formula & symmetry & method & result \\
\hline
K2TeSe4 & C2/m & r2SCAN+rVV10 & field gradient Vzz (Se) 48.6 ×10²¹ V/m²; field gradient's asymmetry (Se) 0.76 \\
NiCmO3 & Pnma & r2SCAN+U & field gradient Vzz (Ni) 0.49 ×10²¹ V/m²; field gradient's asymmetry (Ni) 0.87; quadrupole coupling size (Ni) 1.93 MHz; highest NQR line (Ni) 1.08 MHz \\
RaGdMn2O5 & P4/mmm & r2SCAN+U & field gradient Vzz (Ra) 24.6 ×10²¹ V/m²; field gradient's asymmetry (Ra) 0.00; field gradient Vzz (Gd) -0.81 ×10²¹ V/m²; field gradient's asymmetry (Gd) 0.00; quadrupole coupling size (Gd) 25.0 MHz; highest NQR line (Gd) 12.5 MHz \\
Lu(CO3)(OH) & P2_12_12_1 & DFT-r2SCAN & field gradient Vzz (Lu) -24.4 ×10²¹ V/m²; field gradient's asymmetry (Lu) 0.35; quadrupole coupling size (Lu) 2056 MHz; highest NQR line (Lu) 435 MHz; field gradient Vzz (H) 4.14 ×10²¹ V/m²; field gradient's asymmetry (H) 0.04 \\
Mg2AgGe2 & P4/mbm & DFT-r2SCAN & field gradient Vzz (Ge) -2.43 ×10²¹ V/m²; field gradient's asymmetry (Ge) 0.11; quadrupole coupling size (Ge) 11.5 MHz; highest NQR line (Ge) 1.91 MHz \\
Sc5ZrRu4 & P4/mmm & DFT-r2SCAN & field gradient Vzz (Zr) -1.82 ×10²¹ V/m²; field gradient's asymmetry (Zr) 0.00; quadrupole coupling size (Zr) 7.73 MHz; highest NQR line (Zr) 2.32 MHz \\
TlScMo2O8 & P-3m1 & DFT-r2SCAN & field gradient Vzz (Mo) 1.65 ×10²¹ V/m²; field gradient's asymmetry (Mo) 0.00; quadrupole coupling size (Mo) 0.876 MHz; highest NQR line (Mo) 0.263 MHz \\
Tl2GeCl4 & I4/mmm & r2SCAN+rVV10 & field gradient Vzz (Tl) -10.4 ×10²¹ V/m²; field gradient's asymmetry (Tl) 0.00; field gradient Vzz (Ge) 0.73 ×10²¹ V/m²; field gradient's asymmetry (Ge) 0.00; quadrupole coupling size (Ge) 3.44 MHz; highest NQR line (Ge) 0.573 MHz \\
Ti4CuSnN2 & P-6m2 & DFT-r2SCAN & field gradient Vzz (N) -0.16 ×10²¹ V/m²; field gradient's asymmetry (N) 0.00; quadrupole coupling size (N) 0.077 MHz; highest NQR line (N) 0.058 MHz \\
Fr2LiInAs2 & Ibam & r2SCAN+rVV10 & field gradient Vzz (Fr) -4.65 ×10²¹ V/m²; field gradient's asymmetry (Fr) 0.31; field gradient Vzz (Li) 0.094 ×10²¹ V/m²; field gradient's asymmetry (Li) 0.64; quadrupole coupling size (Li) 0.091 MHz; highest NQR line (Li) 0.049 MHz \\
Ca2NiP & Amm2 & DFT-r2SCAN & field gradient Vzz (Ni) -4.61 ×10²¹ V/m²; field gradient's asymmetry (Ni) 0.18; quadrupole coupling size (Ni) 18.0 MHz; highest NQR line (Ni) 9.07 MHz; field gradient Vzz (P) 2.47 ×10²¹ V/m²; field gradient's asymmetry (P) 0.04 \\
Pd2Cu2AgAu2 & C2/m & DFT-r2SCAN & field gradient Vzz (Pd) -0.67 ×10²¹ V/m²; field gradient's asymmetry (Pd) 0.96; quadrupole coupling size (Pd) 10.6 MHz; highest NQR line (Pd) 2.83 MHz; field gradient Vzz (Cu) 1.25 ×10²¹ V/m²; field gradient's asymmetry (Cu) 0.18 \\
Y2ScRu & Pnma & DFT-r2SCAN & field gradient Vzz (Ru) 5.31 ×10²¹ V/m²; field gradient's asymmetry (Ru) 0.88; quadrupole coupling size (Ru) 59.1 MHz; highest NQR line (Ru) 15.9 MHz \\
SrSn2Se4 & Pnma & r2SCAN+rVV10 & field gradient Vzz (Sr) 1.91 ×10²¹ V/m²; field gradient's asymmetry (Sr) 0.57; quadrupole coupling size (Sr) 14.1 MHz; highest NQR line (Sr) 2.29 MHz \\
BaSrFe2O6 & P4/mmm & r2SCAN+U & field gradient Vzz (Ba) 0.78 ×10²¹ V/m²; field gradient's asymmetry (Ba) 0.00; quadrupole coupling size (Ba) 4.45 MHz; highest NQR line (Ba) 2.22 MHz; field gradient Vzz (Sr) -0.39 ×10²¹ V/m²; field gradient's asymmetry (Sr) 0.00 \\
MnVP2O7 & C2 & r2SCAN+U & field gradient Vzz (Mn) 5.75 ×10²¹ V/m²; field gradient's asymmetry (Mn) 0.29; quadrupole coupling size (Mn) 45.9 MHz; highest NQR line (Mn) 13.5 MHz; field gradient Vzz (V) 1.29 ×10²¹ V/m²; field gradient's asymmetry (V) 0.45 \\